## Ca3WO6 (space group R3), gap: HSE06, wavelength: 589, thickness: 500
r2SCAN meta-GGA results
theoretical Kane energy of the transition across the least direct gap: 0.13 eV

## CuHf$_{2}$N$_{3}$ (space group R-3m)
HSE06 hybrid DFT results
theoretical band gap: 2.42 eV

## ZrCu4Ag (space group F-43m)
r2SCAN meta-GGA results
density: 9.03 g/cm³
cohesive energy: 4.18 eV/atom
states at Fermi level: 0.615 per eV per atom

## La$_{2}$MgSi$_{2}$ (space group Immm)
r2SCAN meta-GGA results
volume: 25.2 Å³ per atom

## ZnBeF4 (space group Pnma)
r2SCAN meta-GGA results
formation energy: -3.01 eV per atom

## ZnBe$_{4}$Se$_{5}$ (space group I-4), (120) surface
r2SCAN meta-GGA results
surface energy: 0.52 J/m²

## SbAsTe$_{2}$S (space group P2$_{1}$/c)
HSE06+D3 results
formation energy: -0.05 eV per atom

## Ca$_{2}$NiPdGe$_{2}$ (space group P-4m2), (001) surface, non-spin-polarized
r2SCAN meta-GGA results
surface energy: 0.54 J/m²

## Y$_{2}$PtTe$_{2}$ (space group Pn-3m)
r²SCAN+rVV10 results
density: 7.53 g/cm³
cohesive energy: 5.20 eV/atom
states at Fermi level: 0.436 per eV per atom

## Mg$_{5}$Ta$_{4}$O$_{15}$ (space group P1)
r2SCAN meta-GGA results
density: 6.84 g/cm³
cohesive energy: 6.53 eV/atom

## ordered Cs$_{0.75}$Rb$_{0.25}$RaBiTeO$_{6}$ (space group P-42m)
r2SCAN meta-GGA results
shear modulus: 61 GPa
Young's modulus: 152 GPa

## InSiAsO6 (space group P-31c)
r2SCAN meta-GGA results
volume: 10.0 Å³ per atom